We ran r2SCAN+rVV10 on MnVSe<sub>3</sub>F in C2/m and found that its volume is 19.0 Å³ per atom.

We ran r2SCAN+U on WMoO<sub>4</sub> in Cmmm and found that its formation energy is -2.11 eV per atom.